DFT results

## K₂UO₂I₄ [C2/m]
r2SCAN+rVV10 results
atomic volume: 34.5 Å^3/atom

## Mg₃Cu₄Ga₄ [Immm]
r2SCAN results
plasma frequency ω_p: 6.01 eV
rms Fermi velocity ⟨v_F²⟩^(1/2): 8.71 ×10⁵ m/s
ρ_0 × λ: 12.7 ×10⁻¹⁶ Ω m²
minimum plasma frequency: 5.02 eV
highest plasma frequency ω_p in any direction: 6.71 eV
ρλ product along the best axis: 11.1 ×10⁻¹⁶ Ω m²

## Fe4Co [R-3m]
r2SCAN results
shear modulus: 96.2 GPa
Young's modulus (Y): 247 GPa
lateral contraction ratio ν: 0.28
mass per unit volume: 8.13 g/cm3
inverse volume compressibility: 190 GPa
universal anisotropic index: 0.52

## Tl₄MoF₇ [C2/m]
r2SCAN+U results
average electron effective mass: 1.00 m₀

## La₄Bi₂N [P2₁/m]
r2SCAN+rVV10 results
net spin moment: 0.08 μB/atom

## Na₃Ni₃AsO₈ [P1̄]
r2SCAN+U results
distance to the convex hull: 54 meV per atom
mass per unit volume: 4.64 g/cm3

## Y₃Rh₃InSn₂ [Amm2]
r2SCAN results
absorptive part of the interband relative permittivity at 3 eV: 13
absorptive part of the interband relative permittivity at 5 eV: 8.4

## Rb3CeSb2Te6 [C2/m]
HSE06 results
computed band gap: 1.97 eV

## NaAgRuF₆ [P3̄1c]
r2SCAN results
average electron effective mass: 13.00 m₀

## LiTlNpI₆ [P3̄1c]
r2SCAN+U results
site-resolved magnetic moment (Np): 3.19 μ_B
site-resolved magnetic moment (I): -0.05 μ_B

## LaAsO4 [I41/amd]
r2SCAN results
mean Bader effective charge Q_B of La: 2.29 e
mean Bader effective charge Q_B of As: 2.83 e
mean Bader effective charge Q_B of O: -1.28 e

## CaAu₂Ga₂ [I4/mmm]
r2SCAN results
N(E_F) with SOC: 0.44 per eV per atom

## CaGeBr₄ [C2/m]
r2SCAN+rVV10 results
m_h* at 9° from [101̄]: 0.86 m₀
effective hole mass parallel to b: 1.0 m₀
m_h at 28° to the (001) plane normal: 2.8 m₀

## BaIrSn [C2/m], 119Sn Mössbauer spectrum
r2SCAN results
Sn isomer shift δ (vs. CaSnO₃ or SnO₂): 1.88 mm/s
Sn quadrupole splitting: -1.61 mm/s
electric field gradient (EFG) V_zz at tin nuclei: 18.0 ×10²¹ V/m²
(V_xx − V_yy)/V_zz at the Sn site: 0.69

## Pd5GeSb [P4/mmm]
r2SCAN results
shear modulus: 49.0 GPa
Young's modulus (Y): 133 GPa
lateral contraction ratio ν: 0.36
mass per unit volume: 10.6 g/cm3
inverse volume compressibility: 161 GPa
universal anisotropic index: 0.27

## HoWO₄Br [P1̄]
r2SCAN results
n-type DOS effective mass: 1.6 m₀
CB effective density of states at 300 K: 5.3e+19 cm^-3
gap to the next-higher conduction band: 0.14 eV
hole effective mass m_h*: 1.2 m₀
hole DOS effective mass: 5.8 m₀
effective density of states in the valence band at 300 K: 3.5e+20 cm^-3